Simulation summary

According to r²SCAN, a substitutional H on an O site in amorphous indium gallium oxide (In/Ga = 3/1) (q = -1, H–In = 1.74 and 2.32 Å, nearest O at 2.40 Å from H) (remark: a learned potential made the glass; this method's wavenumbers just missed their lab check) has a maximum harmonic vibrational wavenumber of H of 1743 cm-1 and a Bader charge of H of -0.42 e.
According to rev-vdW-DF2, the band of the rock of NH2 bonded to Al (mixed with the wag of NH2 bonded to Al; rock of NH3 bonded to Al; the highest in wavenumber of 3 such; 5 modes per cell) on AlN(0001) with 0.75 ML NH2 and 0.25 ML NH3 on the top-layer Al atoms (computational cell 1.0 nm² in area) (remark: the slab has an unscreened polarization field) has a mean harmonic wavenumber weighted by IR intensity of 807 cm-1.
At the r2SCAN+rVV10 level, the reaction O-H* + InMe3 → O-InMe2* + CH4 (first ligand exchange) on hydroxylated monoclinic ZrO2(-111), with 4.5 bridging OH per nm² (simulation box cross-sectional area: 1.33 nm2) shows a calculated pre-reaction bandgap of the thin slab with surface states included of 4.43 eV, a calculated band gap of the thin slab at the transition state (surface states included) of 4.02 eV and a calculated thin-slab E_g including surface states after reaction and desorption of any gaseous byproduct of 4.16 eV.
According to HSE06 on r2SCAN geometries, an O atom (neighbours Ga at 1.85 Å (which has 4 O), Zn at 1.89 Å (3 O), In at 2.27 Å (4 O); 3.57 Å from the defect) at an O vacancy holding one H (charge 0; as H on metal; the missing O was bonded to 2 In and 1 Ga; nearest metals Ga at 1.7 Å, In at 2.7 Å, Zn at 3.3 Å, Ga at 3.3 Å and In at 3.4 Å) in underdense amorphous InGaZnO4 of density 4.75 g/cm³ (remark: a learned potential made the glass) has a s-orbital spin population in the atom's PAW sphere of 0.008 electrons and a n_p↑ − n_p↓ within the atomic PAW sphere of 0.055 electrons.